DFT results

Crystal & System & Theory & Remark & q_Bader(Kr) [e] & Maximum displacement d_max of any glass atom [Å] & Strain energy E_strain of the host glass [eV] \\
\hline
a-SiC:H (42 at.% H, Si40C44H60) & one Kr atom, at one cell's bottleneck, centred 1.64 Å from the nearest atom of the undisturbed glass, closest contact Kr to H 2.08 Å, at the transition state & r²SCAN+rVV10 & the glass is a bond-switching model & 0.00 & 1.30 & 0.79 \\